Simulation summary

With r2SCAN+rVV10, we obtain for the Cu3TaTe3Se (0001) surface (R3m) (top layer 3 Cu, then Se, from the bulk band edges) a VBM depth below vacuum of 5.53 eV.

Calculations on the neutral bismuth vacancy in Ca2MgZnBi4 (I-4m2) (bismuth-rich environment, lattice site 4f at (x, y, z) = (0, 0.5, 0.5)) with r2SCAN+rVV10 yield a formation enthalpy of 0.61 eV.

Calculations on the (210) surface of Cd4BeSe5 (I-4) (ending in Se over Cd4BeSe3) with r2SCAN+rVV10 yield a γ_surf of 0.50 J/m².

Calculations on the Zr2TiTe6 (10-1) surface (C2/m) (top layer Te, then Zr) with r2SCAN+rVV10 yield a γ_surf of 0.40 J/m².